DFT results

Within r²SCAN, the •Si≡O3 defect near the interface of SiO₂ on Si-strained Si₀.₅Ge₀.₅(001) (3.6 Å into the amorphous SiO2 from interface 2, total charge 0, reaction: Si-H + NH3 → Si-NH2 + H2) (remark: one path at one site in one model; the products have a lower arrangement; not checked against measurements) is found to have a FS energy vs. lone neutral passivated center and NH₃(g) of -0.29 eV.
P hopping between interstitial positions in TiSi₂ (No. 63) (P on the Si site with that atom kicked out in the ground state, along the fastest diffusion direction, [001], PH₃ and H₂ at 1 bar each, assuming a dilute solution and no compound formation) was studied in PBEsol + harmonic transition-state theory on rescaled r²SCAN geometries and vibrations (remark: not checked against measurements; the lowest interstitial has a host atom off its site, which may take a high barrier to reach; in the undisturbed crystal it would dissolve less, bind to vacancies more strongly and perhaps move faster; one saddle of the network is mostly a move of host atoms, with an assumed prefactor; a lower path may have been missed; reaching this path from the most stable site may cost more), where its log₁₀[Φ/(atoms m⁻¹ s⁻¹)] at 100 °C equals -44.8, its log₁₀[Φ/(atoms m⁻¹ s⁻¹)] at 400 °C equals -14.8 and its log₁₀[Φ/(atoms m⁻¹ s⁻¹)] at 800 °C equals -0.8.
Within RPBE ΔSCF on r²SCAN+rVV10 geometries, a Ti atom (in Cl2Ti; bonded to 2 Cl, and to 3 N of the surface) of the adsorbed product of the step N-TiCl3* + H → N-TiCl2* + HCl (earlier: TiCl4 binds at N-H and loses Cl as HCl) on TiN(111), with a full layer of NH in the places of the next N (coverage 1.08 per nm²) (remark: its lab check passed, but had no case like this; an idealized termination; its calibration, in a metal, may not carry over; the product may have lower forms; less sure for a transition metal in a compound) is found to have a Ti 2p3/2 core-level binding energy (CLBE, Fermi-level reference, aligned to one measured peak) of 455.31 eV.
A Pd substitutional on Ga (Pd_Ga) in wurtzite GaN (charge 0, spin 3/2, about C3v symmetry, nucleus: Ga with 4 N at 1.93 to 1.95 Å, 3.21 Å from the atom with the most spin, mean of 6 alike) was studied in r²SCAN on HSE06 geometries (remark: the isotropic part lacks core polarization; in a test radical the isotropic part was over 25% off the all-electron value), where its A_iso(⁶⁹Ga) equals -9.89 MHz and its ⁶⁹Ga anisotropic hyperfine parameter b (A∥ = a + 2b) equals -0.71 MHz.
The band of the antisymmetric Si-C stretch of CH3 bonded to Si (mixed with the rock of CH3 bonded to Si; one mode per cell) at the reacting site after the step O-H* + SiMe2(NMe2)2 → O-SiMe2(NMe2)* + HNMe2 on α-Al₂O₃(0001) (hydroxylated, bridging OH: 15.3 nm⁻²) (cell area 1.4 nm²) was studied in GGA-PBEsol (remark: not checked against measurements; the product may have lower forms; rough, from few k-points), where its IR intensity per cell summed over both in-plane directions equals 8.4 km/mol.
Sr on Hf's site next to Ti on Hf's site in HfZrO4 (Pc) (an ordered alloy, in its lowest form at each charge) was studied in HSE (remark: the pair may not be bound; the supercell may bias an open shell's anisotropy; not checked against measurements), where its Fermi level above EV at which the stable charge state changes between -2 and -3, for a hydrostatic volume change of -1.5% equals 4.322 eV, its Fermi level above EV at which the stable charge state changes between -2 and -3, for a hydrostatic volume change of +1.5% equals 4.178 eV, its CTL (-2/-3) referenced to the valence band edge, -2% in-plane biaxial strain on (001) equals 4.345 eV, its CTL (-2/-3) referenced to the valence band edge, +2% in-plane biaxial strain on (001) equals 4.193 eV, its Fermi level above EV at which the stable charge state changes between -2 and -3, at -1% strain under uniaxial stress along [100] equals 4.226 eV and its Fermi level above EV at which the stable charge state changes between -2 and -3, at +1% strain under uniaxial stress along [100] equals 4.254 eV.
Br hopping between interstitial positions in CoAl (No. 221) (Br adjacent to 2 Co and 3 Al at the highest saddle of the three-dimensional diffusion path, with host Al shifted out of lattice positions) was studied in r²SCAN (remark: run without spin, though r2SCAN would give the crystal moments; rough, from a coarse k-mesh), where its defect relaxation volume equals 33.0 Å³.
Within ωB97M-V/C-PCM//B3LYP-D4, the aqueous cleavage of the In-Sb bond of In(OH)2(H2O)-SbH2 (a cluster model of InSb) by HCl (3 further explicit waters, etchant at 1 mol/L, its parts already together, a path on which the metal first binds the new group) (remark: this method missed its lab check; the vibrations don't confirm a saddle; includes the metal's uptake of water; the metal may hold too few waters) is found to have a relative Gibbs energy of TS3 (In-Sb scission, 25 °C, separated reactants = 0) of -16.4 kJ mol⁻¹.
P bound to the Co vacancy in CoSi (No. 198) (P with 6 Co and 4 Si neighbors, one Si leaving its site to form the antisite Si_Co, incl. vacancy formation, μ_P from P2(g), μ_Co from pure Co) was studied in r²SCAN (remark: not checked against measurements), where its solution energy without ZPE correction equals 2.83 eV and its ZPE-corrected solution energy equals 2.87 eV.
A N substitutional on O paired with a Ta substitutional on Hf (N_O–Ta_Hf) in monoclinic HfO₂ (No. 14) (charge -1, spin 1/2, on the O site with 4 Hf at a mean 2.20 Å, about C1 symmetry, nucleus: Ta with 6 O at 2.05 to 2.24 Å and 1 N at 2.12 Å, part of the defect and with the most spin) was studied in HSE, where its Voronoi spin population of the atom equals 0.655 electrons, its l = 0 projected spin population in the atom's PAW sphere equals 0.075 electrons, its p-orbital spin population in the atom's PAW sphere equals 0.001 electrons, its atomic d spin population ρd (PAW sphere) equals 0.645 electrons and its atomic f spin population ρf (PAW sphere) equals 0.001 electrons.
Ga-doped tetragonal (P42/nmc) ZrO₂ with Ga on 6.25% of cation sites and compensating vacancies on 1.56% of O sites (epitaxial constraint: polar phase (111), biaxial strain 0%, orientation of lowest energy for this phase, 1 SQS, Zr₃₀Ga₂O₆₃) was studied in r²SCAN+rVV10, where its average Bader charge per Ga atom equals 1.99 e.
Diffusion of the Cr_Nb-V_Nb complex in Nb (No. 229) (path: the lowest for long-range travel) was studied in RPBE (remark: an unconfirmed saddle; the same calculation in PBEsol missed its lab check), where its ΔP_min, lowest principal value of the transition-state elastic dipole tensor less the orientational average of the ground-state one (P > 0 for expansion) equals -0.1 eV, its middle eigenvalue of ΔP = P_saddle − ⟨P_ground state⟩, with ⟨ ⟩ the average over orientations (positive for lattice expansion) equals 6.5 eV and its largest eigenvalue of ΔPij = Pij(saddle) − ⟨Pij(ground state)⟩ averaged over orientations (positive for lattice expansion) equals 6.5 eV.